DFT results

compound & system & theory & remark & result \\
\hline
Rh(111) surface reaction CpH_ads → Cp_ads + H_ads & - & RPBE//rev-vdW-DF2 & - & reaction barrier measured from the adsorbed reactant 0.36 eV; energy of the activated complex relative to the reactant in the gas phase -0.44 eV \\
the reaction cyclo[CH(O)CH2CH2CHCHCH2CH2CH]* → cyclo[C(O)CH2CH2CHCHCH2CH2CH]* + H* on Cu(111) & - & rev-vdW-DF2 & this method missed its lab check & reaction barrier measured from the adsorbed reactant 0.70 eV \\
dissociation of adsorbed BCl2 into adsorbed BCl and Cl on B-precovered Mo(110) (23.2 B atoms per nm²) & periodic surface cell of 1.12 square nanometres & optB88-vdW//rev-vdW-DF2 & the same calculation in rev-vdW-DF2 missed its lab check on clean surfaces' barriers & reaction barrier measured from the adsorbed reactant 0.29 eV; transition-state energy relative to the separately adsorbed products 0.91 eV; transition-state destabilization relative to the clean surface, both energies referenced to the gas (positive = less stable) 0.71 eV \\
*SiCl3F → *SiCl3 + *F on C54-TiSi2(111) (Si-terminated) & - & rev-vdW-DF2 & this method missed its lab check; DFT didn't follow the whole path & reaction barrier measured from the adsorbed reactant 0.76 eV; energy of the activated complex relative to the reactant in the gas phase 0.39 eV \\
elementary step CH2C(CH2)NC* → CH2CCH2* + CN* on Ni-terminated δ-phase Ni2Si(100) (b < a < c setting) & - & optB88-vdW//rev-vdW-DF2 & the same calculation in rev-vdW-DF2 missed its lab check & reaction barrier measured from the adsorbed reactant 1.32 eV \\
reaction Ir(MeCp)(cod)* → Ir(cyclo[C(CH2)CHCHCHCH])(cod)* + H* on Ir(111) precovered with 0.6 (MeCp) per nm² & 1.61 nm² cell, cod: 1,5-cyclooctadiene & RPBE//rev-vdW-DF2 & the reactant is unbound in this method, so this means little & reaction barrier measured from the adsorbed reactant 0.83 eV \\
CH3OH* → CH3* + OH* on Si-terminated TaSi2(10-12) & - & optB88-vdW//rev-vdW-DF2 & the same calculation in rev-vdW-DF2 missed its lab check; a structure isn't fully relaxed; a lower path, on which other bonds change too, may exist & reaction barrier measured from the adsorbed reactant 1.07 eV; energy of the activated complex relative to the reactant in the gas phase 0.45 eV \\
Al(Me-amd)(C2H5)(a) → Al(C2H5)(a) + Me-amd(a) over NiAl(110) with Al/Ni termination & Me-amd: N,N'-dimethylacetamidinate & RPBE//rev-vdW-DF2 & DFT didn't follow the whole path & reaction barrier measured from the adsorbed reactant 0.71 eV \\
surface step BHOC(CH3)(CHC(CH3)(O))* → BOC(CH3)(CHC(CH3)(O))* + H* on the Ru(0001) surface & - & optB88-vdW//rev-vdW-DF2 & the same calculation in rev-vdW-DF2 missed its lab check & reaction barrier measured from the adsorbed reactant 0.29 eV \\
H transfer from adsorbed CHNH2 to the Ni/Si-terminated NiSi(010) surface (unit cell with b < a < c) to give CNH2* and H* & - & optB88-vdW//rev-vdW-DF2 & the same calculation in rev-vdW-DF2 missed its lab check & reaction barrier measured from the adsorbed reactant 1.20 eV \\
surface reaction TaNBr3(ads) → TaBr3(ads) + N(ads) on ε-TaN(10-11) with N termination & - & r²SCAN+rVV10//rev-vdW-DF2 & the same calculation in rev-vdW-DF2 missed its lab check; the saddle has no imaginary mode on a rigid slab; the barrier may be too low, as DFT didn't follow the whole path & reaction barrier measured from the adsorbed reactant 1.85 eV \\
reaction Ti(C6H6)2* → Ti(cyclo[CCHCHCHCHCH])(C6H6)* + H* on Al-terminated Al3Ti(110) & - & rev-vdW-DF2 & this method missed its lab check; the barrier may be too low, as DFT didn't follow the whole path & reaction barrier measured from the adsorbed reactant 0.73 eV; energy of the activated complex relative to the reactant in the gas phase -0.06 eV \\
the reaction SiH2I2* → SiH2I* + I* on Si-terminated tetragonal MoSi2(112) precovered with 12.1 O per nm² & 1.24 nm² cell & rev-vdW-DF2 & this method missed its lab check on clean surfaces' barriers; the surface itself rearranges; the layer has a lower arrangement that the search missed; the barrier may be too high, as the path starts above the reactants' lowest state; the layer rearranges into a higher form than its reference, and a lower one may exist; may include a further rebuilding of the surface & reaction barrier measured from the adsorbed reactant 3.54 eV; transition-state energy relative to the separately adsorbed products 3.78 eV \\
reaction C6H6* → cyclo[CCHCHCHCHCH]* + H* on N/Ti-terminated TiN(100) & - & optB88-vdW//rev-vdW-DF2 & the same calculation in rev-vdW-DF2 missed its lab check & reaction barrier measured from the adsorbed reactant 1.63 eV; energy of the activated complex relative to the reactant in the gas phase 0.85 eV \\
fragmentation of adsorbed CH2CH into CH2 and CH adspecies on Si-terminated t-WSi2(112) & - & optB88-vdW//rev-vdW-DF2 & the same calculation in rev-vdW-DF2 missed its lab check; the surface itself rearranges & reaction barrier measured from the adsorbed reactant 0.87 eV \\
CH3CHCH* → CH2CHCH* + H* on the Si-terminated CoSi2(111) surface & - & optB88-vdW//rev-vdW-DF2 & the same calculation in rev-vdW-DF2 missed its lab check & reaction barrier measured from the adsorbed reactant 1.26 eV \\
dissociation of adsorbed CH2CH into adsorbed CH2C and an adsorbed H atom on Si-terminated IrSi(011) (axes b < a < c) & - & RPBE//rev-vdW-DF2 & - & reaction barrier measured from the adsorbed reactant 1.47 eV \\
the reaction NH2* → NH* + H* on Co(0001) & - & optB88-vdW//rev-vdW-DF2 & the same calculation in rev-vdW-DF2 missed its lab check & reaction barrier measured from the adsorbed reactant 0.76 eV \\
Al–Cl bond cleavage AlCl* → Al* + Cl* on the Al/Co-terminated (110) face of CoAl & - & RPBE//rev-vdW-DF2 & - & reaction barrier measured from the adsorbed reactant 1.28 eV; energy of the activated complex relative to the reactant in the gas phase -1.36 eV \\
the reaction Al(CH3)F* → AlF* + CH3* on Al/Rh-terminated RhAl(110) & - & r²SCAN+rVV10//rev-vdW-DF2 & the same calculation in rev-vdW-DF2 missed its lab check & reaction barrier measured from the adsorbed reactant 0.70 eV \\
Al(CH3CH(CH2)CH3)3 → Al(CH3CH(CH2)CH3)2 + CH3CH(CH2)CH3 (all species adsorbed, Al3Sc(111), Al/Sc termination) & - & optB88-vdW//rev-vdW-DF2 & the same calculation in rev-vdW-DF2 missed its lab check & reaction barrier measured from the adsorbed reactant 0.30 eV; energy of the activated complex relative to the reactant in the gas phase -1.39 eV \\
*CHNH → *CNH + *H on theta-CuAl2(001) (Al-terminated) & - & rev-vdW-DF2 & this method missed its lab check & reaction barrier measured from the adsorbed reactant 1.56 eV \\
the reaction CHC* → C2* + H* on Ni(111) & - & optB88-vdW//rev-vdW-DF2 & the same calculation in rev-vdW-DF2 missed its lab check & reaction barrier measured from the adsorbed reactant 1.35 eV \\
elementary step cyclo[C(CCH2)CHCHCHCH]* ⟶ cyclo[C(CCH2)CCHCHCH]* + H* on the Ru/Si-terminated (110) facet of RuSi in the CsCl structure & - & optB88-vdW//rev-vdW-DF2 & the same calculation in rev-vdW-DF2 missed its lab check; the barrier may be too low, as DFT didn't follow the whole path & reaction barrier measured from the adsorbed reactant 0.91 eV; energy of the activated complex relative to the reactant in the gas phase -1.44 eV \\